First-principles data

HSE06+D3(BJ) predicts that Te substituting for Se in FeRhSe2 in P-4m2 (25% Te) has a density of states within about 0.4 eV of the Fermi level of 0.374 states/eV per atom.